| formula | symmetry | method | enthalpy of formation [eV/atom] | lab value |
|---|---|---|---|---|
| LaCoGeSi | P21/m | r²SCAN | -0.71 | - |
| RaFe2P2 | I4/mmm | r²SCAN | -0.74 | - |
| intermetallic Fe6NiPd5 | Immm | r²SCAN | -0.10 | - |
| intermetallic Zr2Ni2Zn | Immm | r²SCAN | -0.42 | - |
| intermetallic CaAg2Al | Pnma | r²SCAN | -0.29 | - |
| intermetallic TaV14Mo | Cmmm | r²SCAN | -0.01 | - |
| SrZn2AlSi | Imm2 | r²SCAN | -0.36 | - |
| SrCa2MoN4 (strontium calcium molybdenum nitride) | Pbca | r²SCAN | -1.20 | - |
| C9H14ClNO4S2 | P-1 | r2SCAN+rVV10 | -0.36 | - |
| Sc3Zr3PdTe2 | P-62m | r²SCAN | -0.74 | - |
| intermetallic V12Ga3Sn | Pmmm | r²SCAN | -0.20 | - |
| intermetallic Y3Ni2 | Cmmm | r²SCAN | -0.28 | - |
| Na3CrPu2Se6 (sodium chromium plutonium selenide) | C2/m | r²SCAN | -1.52 | - |
| C11H22INO2 | P21 | r2SCAN+rVV10 | -0.26 | - |
| intermetallic VIr2Pt | Ama2 | r²SCAN | -0.50 | - |
| Ni2P | Pnma | r²SCAN | -0.47 | Ni2P (P-62m): formation enthalpy = -44.17 kcal/mol (298 K) |
| Y2ScAl2 | P4/mbm | r²SCAN | -0.38 | - |
| Cd2GeTe4 | I-4 | r2SCAN+rVV10 | -0.31 | - |
| C12H12CoN8O2 | P21/c | r2SCAN+rVV10 | -0.04 | - |
| intermetallic La2Ni2Cu3 | C2/m | r²SCAN | -0.19 | - |
| Rb2TaSeCl5 | I4mm | r2SCAN+rVV10 | -1.88 | - |
| K3AcSc2Te6 (potassium actinium scandium telluride) | C2/m | r2SCAN+rVV10 | -1.55 | - |
| C10H7CuN7O | P-1 | r2SCAN+rVV10 | 0.07 | - |
| La5ScSe6 (lanthanum scandium selenide) | C2/m | r2SCAN+rVV10 | -2.17 | - |
| LaNi3B (lanthanum nickel boride) | Imma | r²SCAN | -0.43 | - |
| K3PaNp2O9 | P-3m1 | r²SCAN | -3.10 | - |
| K2TaF7 | Pnma | r²SCAN | -3.46 | - |
| Ac4NiRhBr2 (actinium nickel rhodium bromide) | P2/m | r2SCAN+rVV10 | -1.12 | - |
| Pd2Hg5 | P4/mbm | r²SCAN | -0.11 | - |
| Au5Si (gold silicide) | P1 | r²SCAN | 0.04 | - |
| KCu4Se3 | P4/mmm | r²SCAN | -0.45 | - |
| Rb2Na2ZrTe4 (rubidium sodium zirconium telluride) | C222 | r2SCAN+rVV10 | -1.12 | - |